Calculated properties

Crystal & Space group & Theory & ρλ product along the least favorable axis [×10⁻¹⁶ Ω m²] & Spin polarization of the current [%] \\
\hline
Ni5Pt7 & P-1 & r²SCAN & 11.4 & 34 \\